Calculated properties

| formula | symmetry | functional | remark | result |
|---|---|---|---|---|
| CrGeS2 | R-3m, rhombohedral | PBEsol | not the ground state | elastic constant C12 45.55 GPa; elastic constant C13 48.53 GPa; elastic constant C33 162.8 GPa; elastic constant C44 11.65 GPa; largest spin moment on one atom 2.496 μB; Poisson's ratio (Hill average) 0.367 |
| RbInSbH | P3m1, trigonal | PBEsol | - | elastic Debye temperature 187.5 K |